DFT results

DFT (PBE) gives MnRuO4 [Cmmm, #65] (remark: doubtful) a formation energy of -1.34 eV atom⁻¹.
PBE+D3(BJ) gives As2S3 [P-1, #2] a formation energy of -0.19 eV atom⁻¹. Experiment gives As2S3 (orpiment, P21/c) a formation enthalpy of -96.2 kJ/mol, or -0.199 eV/atom (298.15 K).
DFT (PBE) predicts that NbTa5S4O4 [Pm, #6] has a formation energy of -1.36 eV atom⁻¹.
DFT (PBE) predicts that BiAlCo2 [P21, #4] has a formation energy of 0.14 eV atom⁻¹.
DFT (PBE) predicts that Al5P3As2 [Imm2, #44] has a formation energy of -0.57 eV atom⁻¹.
PBE+D3 predicts that Al3GaAs2SbP [Pm, #6] has a formation energy of -0.39 eV atom⁻¹.
DFT (PBEsol) gives GaInO3 [R-3, #148] (remark: doubtful: it includes the strain energy of another functional's geometry) a formation energy of -1.76 eV atom⁻¹.
DFT-LDA gives Ag6SbAsO8 [P23, #195] a formation energy of -0.61 eV atom⁻¹.
r2SCAN meta-GGA predicts that Cd3F2Br2Cl2 [Fmmm] has a formation energy of -1.52 eV atom⁻¹.
PET-MAD-S 1.6 (machine-learned potential) predicts that ZrTiGe2Si2 [F222] has a formation energy of -0.45 eV atom⁻¹.
rev-vdW-DF2 predicts that VTiSi4 [P2/c, #13] (remark: doubtful: it includes the strain energy of another functional's geometry) has a formation energy of -0.47 eV atom⁻¹.
SevenNet-l3i5 (machine-learned potential) predicts that B8P3N5 [Cm] (remark: doubtful: it relaxed to a cell whose proportions differ from the given one's by over 8%) has a formation energy of -0.47 eV atom⁻¹.
DFT (PBEsol) predicts that Hg2CdTe3 [Imm2, #44] has a formation energy of -0.24 eV atom⁻¹.
r2SCAN meta-GGA predicts that TaVSb2O10 [Cm] (remark: doubtful: it includes the strain energy of another functional's geometry) has a formation energy of -2.06 eV atom⁻¹.
PBE+D3(BJ) predicts that GaAlIn2O6 [Pm, #6] (remark: doubtful: it includes the strain energy of another functional's geometry) has a formation energy of -2.01 eV atom⁻¹.
SevenNet-0 (machine-learned potential) predicts that TaNbTe8 [P422] has a formation energy of -0.34 eV atom⁻¹.
SevenNet-l3i5 (machine-learned potential) predicts that WTiCN [P3m1, #156] has a formation energy of -0.71 eV atom⁻¹.
vdW-DF-cx gives MgZn3F8 [Immm] (remark: doubtful: it includes the strain energy of another functional's geometry) a formation energy of -2.66 eV atom⁻¹.
DFT-LDA gives AlGa2InO6 [R3, #146] a formation energy of -2.40 eV atom⁻¹.
SevenNet-0+D3(BJ) (machine-learned potential) gives TiHfPbSrO6 [Pmmm, #47] a formation energy of -2.94 eV atom⁻¹.
r²SCAN+D3(BJ) gives MoSSe [P-3m1, #164] a formation energy of -0.89 eV atom⁻¹.
DFT (PBE) gives Al4Ga2PAs5 [P3m1, #156] a formation energy of -0.46 eV atom⁻¹.
PBE+D3(BJ) predicts that a sheet of Pd5AlI2 [I4/mmm] (1 layer) has a formation energy of -0.43 eV atom⁻¹.
LAK gives ZrSiS [P4/nmm, #129] (remark: doubtful: it includes the strain energy of another functional's geometry) a formation energy of -1.24 eV atom⁻¹.
DFT (PBEsol) gives Sn3Si5Ge4 [P31m, #157] a formation energy of 0.12 eV atom⁻¹.
WC gives cotunnite-type BaH2 (remark: doubtful: it includes the strain energy of another functional's geometry) a formation energy of -0.54 eV atom⁻¹. When it is measured, the formation enthalpy is -40.9 kcal/mol (distorted PbCl2 type).
rVV10 predicts that GeSb2Se2Te2 [R3m, #160] (remark: doubtful: it includes the strain energy of another functional's geometry) has a formation energy of -0.14 eV atom⁻¹.
PBE+D3(BJ) predicts that HfCl4 [P2/c] has a formation energy of -1.96 eV atom⁻¹. Experimentally, it has a formation enthalpy of -237 kcal/mol (298 K).
r2SCAN meta-GGA predicts that ZnMg4O5 [C2/m, #12] has a formation energy of -2.75 eV atom⁻¹.
PBE+D3(BJ) predicts that GaAl2InO6 [Cm, #8] (remark: doubtful: it includes the strain energy of another functional's geometry) has a formation energy of -2.35 eV atom⁻¹.
DFT (PBE) predicts that InScSi2O7 [C2, #5] has a formation energy of -2.71 eV atom⁻¹.
PBE+D3(BJ) predicts that PtHfS4 [P2/m, #10] has a formation energy of -0.99 eV atom⁻¹.